1. Rb2EuI4 (Pbam): HSE calculated least direct gap 3.42 eV, calculated band gap with spin-orbit coupling 3.12 eV
2. CsAg3Br6 (P1): HSE calculated least direct gap 0.23 eV, calculated band gap with spin-orbit coupling 0.00 eV
3. C5H4Br13Cu5N (P-1): HSE calculated least direct gap 1.90 eV
4. scandium tantalate (Pnc2): GW (G0W0 from r2SCAN) calculated least direct gap 5.71 eV, quasiparticle weight at valence top 0.76, quasiparticle weight at conduction bottom 0.81, calculated band gap with spin-orbit coupling 5.69 eV, calculated least direct gap with spin-orbit coupling 5.69 eV
5. CdICl (P21/m): HSE calculated least direct gap 3.51 eV, calculated band gap with spin-orbit coupling 3.25 eV, calculated least direct gap with spin-orbit coupling 3.32 eV
6. C15H11NO (P-1): r2SCAN+rVV10 calculated least direct gap 2.88 eV
7. Ba2PN3 (P-1): HSE calculated least direct gap 3.04 eV, calculated band gap with spin-orbit coupling 2.91 eV
8. MgV2I6 (C2/m): HSE calculated least direct gap 3.73 eV, calculated band gap with spin-orbit coupling 3.70 eV
9. MgV4O8F4 (P1): r2SCAN+U calculated least direct gap 0.97 eV
10. RbK2UBr6 (R3): HSE calculated least direct gap 3.11 eV
11. SnO2 (I4/m): HSE calculated least direct gap 3.85 eV, calculated band gap with spin-orbit coupling 3.67 eV, calculated least direct gap with spin-orbit coupling 3.85 eV; vs experimental value: SnO2 (P42/mnm): band gap = 3.5 eV (n-type electrode); SnO2 (tetragonal, P42/mnm): band gap = 3.6 eV
12. ThPaSi2O8 (I-4m2): HSE calculated least direct gap 3.09 eV